Computed values

isolated neutral Ni–Cd atom pair, lowest state found, classical two-body scattering using the repulsive portion of V(R), COM collision energy by scalar-relativistic LDA (remark: not checked against measurements) -> momentum-transport cross section for collisions at 100 eV 4.23 Å², momentum-transport cross section for collisions at 300 eV 2.66 Å², momentum-transport cross section for collisions at 1000 eV 1.44 Å², momentum-transport cross section for collisions at 3000 eV 0.782 Å²
SiF₃ on CsCl-type RuSi(110) terminated by both Ru and Si by rev-vdW-DF2 -> net charge of the adsorbed species by Bader analysis -0.08 e, work function change upon adsorption at one adsorbate per 0.97 nm² 0.79 eV, highest unscaled harmonic adsorbate frequency ω_max 856 cm^-1
4H-CSi, Co on the Si site, 4H polytype, charge -1, spin 2, on the hexagonal site of Si, about Cs symmetry, nucleus: Si with 4 C at 1.84 to 1.90 Å, 3.08 Å from the atom with the most spin by DFT-HSE06 (remark: the ground state is unsure; the isotropic part lacks core polarization) -> smallest-magnitude principal value of the ²⁹Si hyperfine tensor -1.66 MHz, middle principal silicon-29 HFC value by magnitude -2.26 MHz, silicon-29 hyperfine interaction along the principal axis of strongest coupling -4.01 MHz
La5Pb3As (P63/mcm), r2SCAN structure by r2SCAN + Boltzmann transport with a constant mean free path (remark: not checked against measurements; its Fermi surface is small, so slight doping could change this greatly) -> three-axis average of the transverse orbital MR at a field-mean free path product of 100 T nm 8.6 %, three-axis average of the transverse orbital MR at a field-mean free path product of 1000 T nm 270 %, longitudinal orbital MR (three-axis average, field × mean free path = 100 T nm) 2.5 %, longitudinal orbital MR (three-axis average, field × mean free path = 1000 T nm) 19 %